Crystal, Symmetry, Case, Method, Result
CuSnO2 (copper tin oxide), -, "2D sheet, biaxial strain ε∥ = +2.4%", PBEsol, mean distance to the nearest neighbour 2.032 Å; height between the outermost atoms 1.443 Å; shortest distance from O to its first shell of neighbours 1.959 Å; longest distance from O to its first shell of neighbours 1.959 Å
NaAu3O2, P-3m1, -, PBE, hole mass (harmonic mean over directions) 0.608 m_e; elastic constant C11 25.68 GPa; elastic constant C12 19.71 GPa; elastic constant C13 7.71 GPa; elastic constant C33 14.99 GPa